Computed values

YZr3N4 in C2/m, (101) surface / DFT-r2SCAN / work function 1.86 eV